Calculated properties

Formula	Case	Theory	Remark	Result
Al2O3/In0.5Ga0.5As(001) with the substrate ending in a cation plane	O vacancy (charge 0; 4.5 Å into the amorphous Al2O3 from the interface; nearest its centre are Al at 1.7 Å, Al at 1.9 Å and Al at 2.0 Å) in a stack	PBEsol on HSE06 geometries	atoms' shifts narrowly missed their lab check; one small model of the interface; the alloy is an ordered stand-in	initial-state O 1s binding-energy shift caused by the defect (one atom 2.8 Å from the defect's centre) 0.20 eV; initial-state O 1s binding-energy shift caused by the defect (mean over 3 atoms 2.9 Å from the defect's centre) 0.12 eV; initial-state O 1s binding-energy shift caused by the defect (one atom 3.0 Å from the defect's centre) -0.01 eV; initial-state Al 2p binding-energy shift caused by the defect (one atom 3.1 Å from the defect's centre) -0.01 eV; initial-state O 1s binding-energy shift caused by the defect (mean over 2 atoms 3.1 Å from the defect's centre) 0.00 eV; initial-state Al 2p binding-energy shift caused by the defect (one atom 3.2 Å from the defect's centre) 0.08 eV
hydroxylated α-Al2O3(0001), with 15.3 bridging OH per nm²	reaction O-H* + ZrCp(NMe2)3 → O-Zr(C5H5)(NMe2)2* + HNMe2 (first ligand exchange), 1.37 nm² cell	rev-vdW-DF2//r²SCAN+rVV10	r2SCAN+rVV10 missed its lab check on barriers	activation barrier (from the adsorbed state) 1.09 eV; transition-state energy (relative to the separated reactants) 0.24 eV; reverse barrier (from the adsorbed products) 0.36 eV